crystal; symmetry; method; result
Zr2PdCu3In2; P-4m2, tetragonal; DFT-r2SCAN; "first-neighbor distance r(Cu–In) 2.77 Å; first-neighbor distance r(Zr–Cu) 2.78 Å; first-neighbor distance r(Zr–Pd) 2.80 Å"
C14H28N2O6; P-1, triclinic; r2SCAN+rVV10; "first-neighbor distance r(H–N) 1.06 Å; first-neighbor distance r(C–H) 1.09 Å; first-neighbor distance r(C–O) 1.26 Å"
beta-U2N3; -; DFT-r2SCAN; first-neighbor distance r(U–N) 2.24 Å
AlSbTe3; P21/m, monoclinic; r2SCAN+rVV10; "first-neighbor distance r(Al–Te) 2.54 Å; first-neighbor distance r(Sb–Te) 2.94 Å"
Au5InTe; P4/mmm; DFT-r2SCAN; "closest Au–Au contact distance 2.94 Å; first-neighbor distance r(Au–In) 2.94 Å; first-neighbor distance r(Au–Te) 2.96 Å"
Li2Au2GaGe; P-6m2, hexagonal; DFT-r2SCAN; "first-neighbor distance r(Au–Ga) 2.57 Å; first-neighbor distance r(Au–Ge) 2.57 Å; closest Li–Li contact distance 2.81 Å"
NaH2Cl3; P21/m, monoclinic; r2SCAN+rVV10; "first-neighbor distance r(H–Cl) 1.30 Å; first-neighbor distance r(Na–Cl) 2.73 Å"
BaLaCl5; C2/c, monoclinic; r2SCAN+rVV10; "first-neighbor distance r(La–Cl) 2.86 Å; first-neighbor distance r(Ba–Cl) 3.17 Å"
Mo2SbSe2; P21/m, monoclinic; DFT-r2SCAN; "first-neighbor distance r(Mo–Se) 2.45 Å; first-neighbor distance r(Mo–Sb) 2.91 Å"
Ba3AlN3; P21/c, monoclinic; DFT-r2SCAN; "first-neighbor distance r(Al–N) 1.93 Å; first-neighbor distance r(Ba–N) 2.59 Å"
Fe3RhPt12; P4/mmm; DFT-r2SCAN; "first-neighbor distance r(Fe–Pt) 2.72 Å; closest Pt–Pt contact distance 2.74 Å; first-neighbor distance r(Rh–Pt) 2.75 Å"
Cs2PbNp3S8; R3m, rhombohedral; r2SCAN+rVV10; "first-neighbor distance r(Np–S) 2.62 Å; first-neighbor distance r(Pb–S) 2.69 Å; first-neighbor distance r(Cs–S) 3.31 Å"